Relaxed structures from a DFT study of SiH3SiHSiH3 adsorbed on Co/Si-terminated CoSi(100) precovered with 0.6 iPr-dad per nm²

They can include metastable forms and reference structures, such as a clean host or a free molecule. Learned potentials proposed many of the starting structures, and made any amorphous part.

A slab (C8Co64H23N2Si67), relaxed in rev-vdW-DF2 with the first 64 atoms held:
164
Lattice="12.4992 0 0 0 12.4992 0 0 0 25" pbc="T T F"
Co 0 2.219 6
Co 6.25 2.219 6
Co 3.125 5.344 6
Co 9.374 5.344 6
Co 0 8.469 6
Co 6.25 8.469 6
Co 3.125 11.594 6
Co 9.374 11.594 6
Si 0.983 0 6.055
Si 7.232 0 6.055
Si 4.107 3.125 6.055
Si 10.357 3.125 6.055
Si 0.983 6.25 6.055
Si 7.232 6.25 6.055
Si 4.107 9.374 6.055
Si 10.357 9.374 6.055
Si 4.687 0.58 6.874
Si 10.937 0.58 6.874
Co 2.468 1.562 6.929
Co 8.718 1.562 6.929
Si 1.562 3.704 6.874
Si 7.812 3.704 6.874
Co 5.593 4.687 6.929
Co 11.842 4.687 6.929
Si 4.687 6.829 6.874
Si 10.937 6.829 6.874
Co 2.468 7.812 6.929
Co 8.718 7.812 6.929
Si 1.562 9.954 6.874
Si 7.812 9.954 6.874
Co 5.593 10.937 6.929
Co 11.842 10.937 6.929
Co 4.687 2.468 8.21
Co 10.937 2.468 8.21
Co 1.562 5.593 8.21
Co 7.812 5.593 8.21
Co 4.687 8.718 8.21
Co 10.937 8.718 8.21
Co 1.562 11.842 8.21
Co 7.812 11.842 8.21
Si 0.58 1.562 8.264
Si 6.829 1.562 8.264
Si 3.704 4.687 8.264
Si 9.954 4.687 8.264
Si 0.58 7.812 8.264
Si 6.829 7.812 8.264
Si 3.704 10.937 8.264
Si 9.954 10.937 8.264
Co 5.344 0 9.139
Co 11.594 0 9.139
Si 3.125 0.983 9.084
Si 9.374 0.983 9.084
Co 2.219 3.125 9.139
Co 8.469 3.125 9.139
Si 0 4.107 9.084
Si 6.25 4.107 9.084
Co 5.344 6.25 9.139
Co 11.594 6.25 9.139
Si 3.125 7.232 9.084
Si 9.374 7.232 9.084
Co 2.219 9.374 9.139
Co 8.469 9.374 9.139
Si 0 10.357 9.084
Si 6.25 10.357 9.084
Co 0.013 2.221 10.411
Co 6.25 2.208 10.411
Co 9.376 5.329 10.425
Co 3.14 5.364 10.432
Co 0.01 8.456 10.419
Co 6.275 8.48 10.437
Co 3.133 11.593 10.421
Co 9.372 11.584 10.442
Si 0.989 0.008 10.483
Si 4.104 3.147 10.476
Si 10.349 3.124 10.484
Si 7.234 6.241 10.499
Si 0.991 6.257 10.488
Si 4.123 9.381 10.498
Si 10.354 9.363 10.487
Si 7.233 12.48 10.519
Si 4.678 0.575 11.29
Si 10.961 0.563 11.267
Co 2.456 1.579 11.339
Si 1.572 3.709 11.293
Si 7.819 3.682 11.32
Co 5.618 4.663 11.305
Co 11.838 4.683 11.314
Si 4.715 6.823 11.307
Si 10.943 6.803 11.309
Co 8.741 7.766 11.307
Si 7.841 9.948 11.314
Si 1.571 9.953 11.295
Co 11.858 10.906 11.276
Co 8.736 1.517 11.364
Co 2.478 7.822 11.367
Co 5.628 10.932 11.389
Co 4.687 2.498 12.577
Co 10.97 2.471 12.585
Co 1.631 5.587 12.625
Co 7.864 5.588 12.635
Co 4.739 8.733 12.621
Co 10.978 8.718 12.605
Co 1.601 11.851 12.6
Si 6.765 1.598 12.681
Si 0.613 1.531 12.833
Si 0.575 7.816 12.752
Si 3.694 10.892 12.77
Si 10.017 10.916 12.846
Co 7.85 11.869 12.761
Si 3.757 4.648 12.875
Si 9.959 4.625 12.865
Si 6.88 7.779 12.893
Si 0.024 3.981 13.389
Co 5.344 6.196 13.42
Co 8.506 9.3 13.4
Si 0.05 10.324 13.427
Co 11.636 12.436 13.377
Si 3.194 0.944 13.459
Si 9.599 0.912 13.486
Co 8.352 3.024 13.509
Si 6.295 4.077 13.5
Co 11.667 6.132 13.533
Si 3.247 7.153 13.482
Si 9.48 7.16 13.456
Si 6.375 10.204 13.521
Co 5.288 12.482 13.483
Co 2.183 3.079 13.563
Co 2.185 9.286 13.551
C 7.82 12.443 14.768
N 8.572 1.196 14.926
H 2.451 2.379 14.906
Si 1.001 6.076 14.899
H 2.328 9.846 14.971
N 5.755 11.203 14.979
H 11.69 6.272 15.089
C 6.39 12.432 15.161
H 8.358 11.624 15.285
Si 1.712 8.286 15.573
H 4.357 9.797 15.562
Si 1.931 4.027 15.654
H 10.497 3.043 15.824
H 8.826 3.675 15.908
H 3.288 12.039 15.944
H 6.05 0.548 16.003
C 4.921 10.602 16.059
H 10.945 0.574 16.248
C 9.001 1.541 16.314
H 0.526 8.866 16.301
C 9.54 2.965 16.363
H 3.226 4.346 16.355
H 2.793 8.135 16.61
H 6.551 9.257 16.594
H 1.064 3.329 16.668
C 3.934 11.567 16.7
C 10.03 0.549 16.864
H 8.084 1.491 16.931
H 9.655 12.015 16.879
C 5.869 9.971 17.081
H 4.438 12.356 17.278
H 9.708 3.271 17.406
H 3.29 11.007 17.394
H 6.472 10.742 17.586
H 5.29 9.428 17.842
H 10.302 0.823 17.894

A slab (C8Co64H23N2Si67), relaxed in rev-vdW-DF2 with the first 64 atoms held:
164
Lattice="12.4992 0 0 0 12.4992 0 0 0 25" pbc="T T F"
Co 0 2.219 6
Co 6.25 2.219 6
Co 3.125 5.344 6
Co 9.374 5.344 6
Co 0 8.469 6
Co 6.25 8.469 6
Co 3.125 11.594 6
Co 9.374 11.594 6
Si 0.983 0 6.055
Si 7.232 0 6.055
Si 4.107 3.125 6.055
Si 10.357 3.125 6.055
Si 0.983 6.25 6.055
Si 7.232 6.25 6.055
Si 4.107 9.374 6.055
Si 10.357 9.374 6.055
Si 4.687 0.58 6.874
Si 10.937 0.58 6.874
Co 2.468 1.562 6.929
Co 8.718 1.562 6.929
Si 1.562 3.704 6.874
Si 7.812 3.704 6.874
Co 5.593 4.687 6.929
Co 11.842 4.687 6.929
Si 4.687 6.829 6.874
Si 10.937 6.829 6.874
Co 2.468 7.812 6.929
Co 8.718 7.812 6.929
Si 1.562 9.954 6.874
Si 7.812 9.954 6.874
Co 5.593 10.937 6.929
Co 11.842 10.937 6.929
Co 4.687 2.468 8.21
Co 10.937 2.468 8.21
Co 1.562 5.593 8.21
Co 7.812 5.593 8.21
Co 4.687 8.718 8.21
Co 10.937 8.718 8.21
Co 1.562 11.842 8.21
Co 7.812 11.842 8.21
Si 0.58 1.562 8.264
Si 6.829 1.562 8.264
Si 3.704 4.687 8.264
Si 9.954 4.687 8.264
Si 0.58 7.812 8.264
Si 6.829 7.812 8.264
Si 3.704 10.937 8.264
Si 9.954 10.937 8.264
Co 5.344 0 9.139
Co 11.594 0 9.139
Si 3.125 0.983 9.084
Si 9.374 0.983 9.084
Co 2.219 3.125 9.139
Co 8.469 3.125 9.139
Si 0 4.107 9.084
Si 6.25 4.107 9.084
Co 5.344 6.25 9.139
Co 11.594 6.25 9.139
Si 3.125 7.232 9.084
Si 9.374 7.232 9.084
Co 2.219 9.374 9.139
Co 8.469 9.374 9.139
Si 0 10.357 9.084
Si 6.25 10.357 9.084
Co 0.012 2.229 10.417
Co 6.246 2.206 10.412
Co 3.136 5.343 10.418
Co 9.38 5.328 10.423
Co 0.018 8.472 10.425
Co 6.271 8.49 10.436
Co 3.133 11.575 10.412
Co 9.368 11.587 10.444
Si 0.982 0.004 10.484
Si 4.099 3.136 10.478
Si 10.357 3.118 10.489
Si 0.986 6.252 10.492
Si 7.229 6.253 10.488
Si 4.127 9.374 10.5
Si 10.366 9.377 10.483
Si 7.234 12.483 10.52
Si 4.666 0.576 11.288
Si 10.967 0.583 11.292
Co 2.469 1.54 11.289
Si 1.569 3.695 11.294
Si 7.807 3.682 11.302
Co 5.599 4.668 11.303
Co 11.838 4.684 11.35
Si 4.698 6.821 11.305
Si 10.951 6.807 11.289
Co 2.506 7.777 11.305
Co 8.721 7.811 11.315
Si 1.584 9.93 11.283
Si 7.849 9.96 11.327
Co 8.744 1.52 11.366
Co 5.643 10.926 11.391
Co 11.844 10.938 11.355
Co 4.681 2.506 12.588
Co 10.976 2.468 12.609
Co 1.603 5.598 12.603
Co 7.824 5.581 12.605
Co 4.766 8.739 12.632
Co 11.011 8.676 12.603
Co 1.603 11.848 12.585
Si 6.764 1.598 12.663
Si 3.701 10.926 12.744
Si 9.936 4.59 12.79
Si 9.972 10.967 12.755
Co 7.848 11.886 12.791
Si 0.616 1.52 12.881
Si 3.727 4.684 12.873
Si 0.637 7.738 12.864
Si 6.886 7.782 12.888
Co 2.193 3.082 13.406
Co 5.331 6.209 13.415
Si 9.401 7.083 13.384
Co 2.23 9.305 13.387
Si 0.136 10.232 13.439
Si 3.173 0.967 13.456
Co 8.346 3.037 13.487
Si 0.096 4.023 13.459
Si 6.274 4.081 13.482
Si 3.226 7.193 13.476
Co 8.598 9.268 13.536
Si 6.395 10.207 13.539
Co 5.295 12.488 13.468
Si 9.576 0.971 13.564
Co 11.542 6.152 13.561
Co 11.624 12.402 13.56
C 7.732 12.491 14.793
N 8.435 1.274 14.936
H 11.776 5.458 14.918
Si 10.462 9.14 14.867
H 11.957 0.416 14.968
N 5.699 11.186 14.973
H 8.613 9.401 15.085
C 6.306 12.427 15.183
H 8.308 11.702 15.31
H 4.025 10.016 15.355
H 9.211 3.845 15.491
Si 11.38 11.294 15.547
Si 11.298 7.073 15.671
H 5.921 0.528 16.014
C 4.741 10.605 15.961
H 3.508 12.399 16.097
H 10.433 2.723 16.161
C 8.393 1.969 16.26
H 7.38 2.414 16.315
C 9.407 3.104 16.29
H 6.01 8.857 16.262
H 0.089 7.341 16.4
H 10.297 11.797 16.448
H 0.05 11.056 16.461
H 10.38 6.418 16.665
C 3.96 11.641 16.755
C 5.517 9.641 16.857
H 9.345 3.638 17.25
H 3.142 11.135 17.288
H 7.939 0.156 17.426
H 6.289 10.177 17.433
C 8.566 1.058 17.476
H 4.586 12.148 17.506
H 9.61 0.744 17.599
H 4.831 9.154 17.565
H 8.269 1.621 18.373

A slab (C8Co64H23N2Si67), relaxed in rev-vdW-DF2 with the first 64 atoms held:
164
Lattice="12.4992 0 0 0 12.4992 0 0 0 25" pbc="T T F"
Co 0 2.219 6
Co 6.25 2.219 6
Co 3.125 5.344 6
Co 9.374 5.344 6
Co 0 8.469 6
Co 6.25 8.469 6
Co 3.125 11.594 6
Co 9.374 11.594 6
Si 0.983 0 6.055
Si 7.232 0 6.055
Si 4.107 3.125 6.055
Si 10.357 3.125 6.055
Si 0.983 6.25 6.055
Si 7.232 6.25 6.055
Si 4.107 9.374 6.055
Si 10.357 9.374 6.055
Si 4.687 0.58 6.874
Si 10.937 0.58 6.874
Co 2.468 1.562 6.929
Co 8.718 1.562 6.929
Si 1.562 3.704 6.874
Si 7.812 3.704 6.874
Co 5.593 4.687 6.929
Co 11.842 4.687 6.929
Si 4.687 6.829 6.874
Si 10.937 6.829 6.874
Co 2.468 7.812 6.929
Co 8.718 7.812 6.929
Si 1.562 9.954 6.874
Si 7.812 9.954 6.874
Co 5.593 10.937 6.929
Co 11.842 10.937 6.929
Co 4.687 2.468 8.21
Co 10.937 2.468 8.21
Co 1.562 5.593 8.21
Co 7.812 5.593 8.21
Co 4.687 8.718 8.21
Co 10.937 8.718 8.21
Co 1.562 11.842 8.21
Co 7.812 11.842 8.21
Si 0.58 1.562 8.264
Si 6.829 1.562 8.264
Si 3.704 4.687 8.264
Si 9.954 4.687 8.264
Si 0.58 7.812 8.264
Si 6.829 7.812 8.264
Si 3.704 10.937 8.264
Si 9.954 10.937 8.264
Co 5.344 0 9.139
Co 11.594 0 9.139
Si 3.125 0.983 9.084
Si 9.374 0.983 9.084
Co 2.219 3.125 9.139
Co 8.469 3.125 9.139
Si 0 4.107 9.084
Si 6.25 4.107 9.084
Co 5.344 6.25 9.139
Co 11.594 6.25 9.139
Si 3.125 7.232 9.084
Si 9.374 7.232 9.084
Co 2.219 9.374 9.139
Co 8.469 9.374 9.139
Si 0 10.357 9.084
Si 6.25 10.357 9.084
Co 0.009 2.229 10.413
Co 6.256 2.215 10.409
Co 3.136 5.345 10.415
Co 9.385 5.322 10.428
Co 0.01 8.457 10.429
Co 6.271 8.486 10.437
Co 3.128 11.594 10.422
Co 9.373 11.582 10.443
Si 0.984 0.01 10.498
Si 4.114 3.139 10.466
Si 10.354 3.121 10.492
Si 7.237 6.249 10.487
Si 0.984 6.264 10.485
Si 4.117 9.379 10.491
Si 10.357 9.363 10.493
Si 7.233 12.475 10.517
Si 4.67 0.58 11.29
Si 10.965 0.555 11.276
Co 2.451 1.594 11.34
Si 1.56 3.719 11.274
Si 7.832 3.677 11.311
Co 5.622 4.697 11.323
Co 11.848 4.698 11.347
Si 4.701 6.827 11.32
Si 10.943 6.81 11.311
Co 2.478 7.79 11.313
Co 8.729 7.773 11.285
Si 1.56 9.944 11.296
Si 7.837 9.947 11.316
Co 11.864 10.894 11.301
Co 8.743 1.504 11.368
Co 5.62 10.931 11.386
Co 4.693 2.496 12.576
Co 10.97 2.46 12.599
Co 1.633 5.582 12.643
Co 7.857 5.59 12.617
Co 4.722 8.721 12.606
Co 10.972 8.695 12.606
Co 1.607 11.878 12.619
Si 6.772 1.581 12.669
Si 3.773 4.644 12.738
Si 3.696 10.922 12.748
Si 9.938 4.612 12.847
Co 7.835 11.851 12.762
Si 0.626 1.547 12.879
Si 0.591 7.784 12.864
Si 6.855 7.763 12.899
Si 10.017 10.895 12.857
Si 0.01 3.988 13.417
Si 9.426 7.175 13.43
Co 2.194 9.338 13.411
Co 8.481 9.297 13.405
Co 11.638 12.424 13.376
Si 9.594 0.896 13.503
Si 3.184 0.992 13.488
Co 8.369 3.015 13.485
Co 2.197 3.14 13.536
Si 6.319 4.042 13.482
Si 3.171 7.237 13.47
Si 6.346 10.184 13.522
Si 0.097 10.296 13.465
Co 5.293 12.491 13.476
Co 5.351 6.133 13.553
Co 11.607 6.107 13.578
C 7.79 12.394 14.776
N 8.553 1.134 14.942
Si 2.174 4.96 14.919
H 11.1 6.432 14.993
H 5.846 6.517 14.96
N 5.695 11.19 14.969
H 2.274 3.159 15.103
C 6.36 12.399 15.172
H 8.317 11.558 15.279
H 4.063 9.988 15.421
Si 4.386 5.686 15.588
Si 0.115 5.861 15.684
H 10.468 2.975 15.839
H 8.801 3.62 15.896
H 6.021 0.526 16.006
C 4.765 10.627 15.992
H 3.464 12.375 16.063
H 10.895 0.513 16.31
C 8.957 1.492 16.331
H 0.495 7.177 16.307
C 9.505 2.911 16.369
H 4.977 4.554 16.392
H 6.12 8.958 16.361
H 4.185 6.801 16.58
C 3.961 11.674 16.749
H 11.958 5.051 16.767
C 9.97 0.498 16.91
H 8.03 1.456 16.935
C 5.586 9.737 16.926
H 9.587 11.967 16.924
H 3.181 11.165 17.334
H 9.666 3.233 17.409
H 6.327 10.337 17.48
H 4.585 12.247 17.453
H 4.926 9.24 17.651
H 10.224 0.778 17.943
